Calculations on Ge2TeSe (space group R3m) (-1% biaxial strain in the (0001) plane) with PBE0 yield a calculated Eg of 1.0 eV.
Calculations on trigonal Cd₃H₄O₅ (space group P3̄m1) with HSE06@PBE yield a calculated Eg of 2.3 eV.
With TASK, we obtain for hexagonal boron monoarsenide (space group P6₃/mmc) a calculated Eg of 0.3 eV. When BAs (zincblende, F-43m) is measured, the band gap is 1.82 eV.
Calculations on orthorhombic ordered InP₀.₅As₀.₅ (space group Pmn2₁) with DFT (PBEsol) (remark: doubtful: the gap is so narrow that the bands may be crossed or inverted) yield a calculated Eg of 0.0 eV.
Calculations on ZrCo3B2 (space group P6/mmm) (+1% uniaxial strain along [11-20]) with DFT (PBE) yield a calculated Eg of 0.0 eV.
With r2SCAN meta-GGA, we obtain for YPd2Sb2 (space group P4/nmm) a calculated Eg of 0.0 eV.
Calculations on a sheet of BaBi2Te4 with DFT (PBE) yield a calculated Eg of 1.1 eV.
Calculations on willemite-II trisilicon tetranitride (space group I4̄3d) (at 4 GPa) with PBE0@PBE yield a calculated Eg of 6.3 eV. As measured, Si3N4 (amorphous) at ambient pressure has a band gap of 5.0 eV (298 K).
With GW (G0W0 from PBE), we obtain for trigonal HfSSe (space group P3m1) (+4.5% uniaxial strain along [0001]) a calculated Eg of 1.3 eV.
Calculations on orthorhombic silicon(IV) oxide (space group C222₁) (-3% biaxial strain in the (100) plane) with DFT (PBEsol) yield a calculated Eg of 5.7 eV. Experiment gives unstrained SiO2 (amorphous, fused silica) a band gap of 9.0 eV (298 K).
Calculations on 10H-ZnS (space group P63mc) (+1.6% biaxial strain in the (0001) plane) with HSE06@PBE yield a calculated Eg of 3.1 eV. Experimentally, unstrained ZnS (phase not stated) has a band gap of 3.54 eV (298 K).
With DFT (PBE), we obtain for orthorhombic ordered Mg₀.₇₅Zn₀.₂₅O (space group Cmmm) a calculated Eg of 3.0 eV.